DFT results

1. tetragonal In2ZnSc3 (space group P4/mmm, no. 123): WC density of states within about 0.4 eV of the Fermi level 0.702 states/eV per atom
2. orthorhombic Al4MgSr (space group Cmmm, no. 65): PBEsol density of states within about 0.4 eV of the Fermi level 0.472 states/eV per atom
3. monoclinic In2Ag2Se3S (space group Pm, no. 6): LAK density of states within about 0.4 eV of the Fermi level 0.048 states/eV per atom
4. cubic Sn5Ni4Ge3 (space group P-43m, no. 215): HSE06 (remark: doubtful) density of states within about 0.4 eV of the Fermi level 0.276 states/eV per atom
5. trigonal Co9TiTa2 (space group P-3m1, no. 164), +3% (0001) biaxial strain, out-of-plane dimension fixed: PBEsol density of states within about 0.4 eV of the Fermi level 1.327 states/eV per atom, energy relative to the unstrained cell 38.12 meV/atom, mean in-plane stress, positive in tension 16.44 GPa
6. orthorhombic Pt2CuRu3Zr3Sc3 (space group Imm2, no. 44): rev-vdW-DF2 density of states within about 0.4 eV of the Fermi level 0.604 states/eV per atom
7. NiIn (space group P63/mmc): HSE06 density of states within about 0.4 eV of the Fermi level 0.345 states/eV per atom, highest zone-centre vibration of the computed cell 213.7 cm⁻¹
8. trigonal RuMn2C6P6 (space group P-31m, no. 162): WC (remark: not the ground state) density of states within about 0.4 eV of the Fermi level 0.159 states/eV per atom, spin polarisation near the Fermi level 46.29 %, largest spin moment on one atom 3.989 μB
9. trigonal AlFe2 (space group P-3m1, no. 164): HSEsol density of states within about 0.4 eV of the Fermi level 0.265 states/eV per atom, spin polarisation near the Fermi level -4.51 %, largest spin moment on one atom 2.823 μB
10. rhombohedral SbRuO3 (space group R3c, no. 161): LDA density of states within about 0.4 eV of the Fermi level 0.455 states/eV per atom
11. monoclinic Hf4S5Te3 (space group Pm, no. 6), +0.8% uniaxial deformation along [100]: LDA density of states within about 0.4 eV of the Fermi level 0.164 states/eV per atom
12. tetragonal Ga8In3Cd (space group P-4m2, no. 115): r²SCAN density of states within about 0.4 eV of the Fermi level 0.392 states/eV per atom, highest zone-centre vibration of the computed cell 211.4 cm⁻¹
13. SrCaRh3Zn (space group R3m): HSE06 density of states within about 0.4 eV of the Fermi level 0.417 states/eV per atom, highest zone-centre vibration of the computed cell 231.2 cm⁻¹, energy of mixing from Sr2Rh3Zn and Ca2Rh3Zn in the R-3m structure 8.887 meV/atom
14. Hf4IrAu (space group P4/mmm): r²SCAN+SOC density of states within about 0.4 eV of the Fermi level 0.532 states/eV per atom
15. monoclinic In3AlNP2As (space group Pm, no. 6): r²SCAN density of states within about 0.4 eV of the Fermi level 0.057 states/eV per atom, highest zone-centre vibration of the computed cell 470.4 cm⁻¹, energy of mixing from Al4NP2As and In4NP2As in the Pm structure 66.87 meV/atom
16. monoclinic MnAgO2 (space group P2/c, no. 13): PBEsol density of states within about 0.4 eV of the Fermi level 0.402 states/eV per atom, highest zone-centre vibration of the computed cell 665.5 cm⁻¹, largest spin moment on one atom 2.377 μB
17. orthorhombic WSi5C6 (space group C222, no. 21): GFN1-xTB (tight binding) density of states within about 0.4 eV of the Fermi level 0.439 states/eV per atom, shear modulus (Hill average) 81.77 GPa, Young's modulus (Hill average) 214.9 GPa, Poisson's ratio (Hill average) 0.314, longitudinal speed of sound in a polycrystal 8.076 km/s, transverse speed of sound in a polycrystal 4.207 km/s
18. L12 SnPt3 (space group Pm-3m, no. 221): PBEsol density of states within about 0.4 eV of the Fermi level 0.338 states/eV per atom
19. orthorhombic PdBaGe3 (space group Fmm2, no. 42): WC density of states within about 0.4 eV of the Fermi level 0.342 states/eV per atom
20. trigonal Ga4In2N3Sb3 (space group P3m1, no. 156): LDA density of states within about 0.4 eV of the Fermi level 0.193 states/eV per atom
21. V3Ta2NbC6 (space group P-3m1): PBEsol density of states within about 0.4 eV of the Fermi level 0.426 states/eV per atom, shear modulus (Hill average) 226.3 GPa, Young's modulus (Hill average) 550.6 GPa, elastic constant C11 610.7 GPa, elastic constant C12 172.4 GPa, elastic constant C13 191.0 GPa
22. tetragonal Pt2Ta (space group I4/mmm, no. 139): TM density of states within about 0.4 eV of the Fermi level 0.397 states/eV per atom
23. monoclinic Fe3YLa2Si6 (space group C2/m, no. 12), applied [100]–[010] shear of +1.12%: r²SCAN+SOC density of states within about 0.4 eV of the Fermi level 0.703 states/eV per atom, energy relative to the unstrained cell 0.432 meV/atom, shear stress 0.719 GPa
24. monoclinic Lu2YLa3Se3S3 (space group Cm, no. 8): PBEsol density of states within about 0.4 eV of the Fermi level 0.456 states/eV per atom